Calculations on Na2ScInS4 (space group P2/m) with r²SCAN with spin–orbit coupling yield a valence-band spin splitting Δ$_{v}$ of 0.00 meV, a VB spin-splitting coefficient α of 0.00 eV Å, a conduction band spin-splitting energy of 0.00 meV and a CB spin-splitting coefficient α of 0.00 eV Å.
Calculations on VFeCu (space group Cmcm, #63) with r2SCAN yield an interband contribution to ε$_{2}$ at 0.5 eV of 51, an interband contribution to ε$_{2}$ at 0.75 eV of 44, an interband contribution to ε$_{2}$ at 1 eV of 33, an interband contribution to ε$_{2}$ at 1.25 eV of 30, an interband contribution to ε$_{2}$ at 1.5 eV of 26 and an interband contribution to ε$_{2}$ at 2 eV of 20.
With r2SCAN, we obtain for Zr5Fe4Ru (space group P4/mmm) a calculated band gap of 0.0 eV.
With r2SCAN, we obtain for BaBi2Ta2O9 (space group I4/mmm) a Ta–O nearest-neighbor distance of 1.87 angstrom, a Bi–O nearest-neighbor distance of 2.31 angstrom and a Ba–O nearest-neighbor distance of 2.78 angstrom.